Simulation summary

| Formula | Case | Method | Remark | Lower limit of log10 of the uptake rate on W(110) over that on SiO2 (250 °C) | Lower limit of log10 of the uptake rate on W(110) over that on SiO2 (350 °C) | Upper limit of log10 of the uptake rate on W(110) over that on SiO2 (250 °C) | Upper limit of log10 of the uptake rate on W(110) over that on SiO2 (350 °C) |
|---|---|---|---|---|---|---|---|
| bare W(110) vs. a-SiO2 (4.1 OH/nm²) | initial uptake of HfCl4 after the inhibitor CF3COOH (100 Pa; a layer with a one-molecule gap in each cell wherever it stays), precursor partial pressure 10 Pa | transition-state theory on rev-vdW-DF2//r2SCAN+rVV10 (no better than guessing on published processes) | this method missed its lab check on sticking probabilities; first steps on ideal surfaces, not a film's selectivity; one patch of a glass that a learned potential made; the limits are for a further step that takes 1 s or no time; the slab has a lower form; this approach missed its lab check on selectivity; uptake on W(110) is rough | -1.2 | -3.2 | 0.4 | 1.0 |